First-principles data

formula  space group  theory  calculated Eg [eV]
Sr23GeNb4O32  Cm  HSE  1.51